{"formula": "monoclinic MnFe₂Ni₅", "sg": "C2/m", "case": "Re substituting for Mn, 1 in 4", "xc": "PBEsol", "D(E) averaged from about 0.4 eV below to about 0.4 eV above EF [states/eV per atom]": 1.087, "electron spin polarization in an energy window around EF [%]": -20.58, "net spin magnetisation per cell [μ_B]": 38.75, "largest on-site spin moment [μ_B]": 2.679}
{"formula": "ZrTiSe3Te", "sg": "Pm", "case": "neutral Te-on-Se antisite (site 4 of 6), 24-atom cell, from the pure elements", "xc": "rev-vdW-DF2", "remark": "doubtful: it includes the strain energy of another functional's geometry", "E_f [eV]": 0.75}
{"formula": "CrFe2Pt9", "sg": "P4/mmm", "case": "neutral Fe vacancy, 48-atom cell, from the pure elements", "xc": "PBEsol", "remark": "not the ground state", "E_f [eV]": 1.04}
{"formula": "tetragonal CdIn₂GeN₄", "sg": "I-42m", "xc": "r2SCAN", "lattice constant a [angstrom]": 4.978, "c lattice constant [angstrom]": 9.284}
{"formula": "rhombohedral Cu₂Cr₃SbSe₈", "sg": "R-3m", "case": "neutral vacant Cu site, 28-atom cell", "xc": "PBEsol", "D(E) averaged from about 0.4 eV below to about 0.4 eV above EF [states/eV per atom]": 0.444, "electron spin polarization in an energy window around EF [%]": 42.62, "net spin magnetisation per cell [μ_B]": 15.07, "largest on-site spin moment [μ_B]": 2.679}
{"formula": "Y2InN", "sg": "Cmcm", "case": "(110) surface, 10.3 Å film", "xc": "HISS", "D(E) averaged from about 0.2 eV below to about 0.2 eV above EF [states/eV per atom]": 0.530}
{"formula": "cubic Ti₂Rh₆B", "sg": "Fm-3m", "case": "(111) slab, 13.5 Å film", "xc": "HSE06", "D(E) averaged from about 0.2 eV below to about 0.2 eV above EF [states/eV per atom]": 0.589}
{"formula": "V3AgS6", "sg": "R-3", "xc": "PET-OMat-S (machine-learned potential)", "bulk modulus K [GPa]": 45}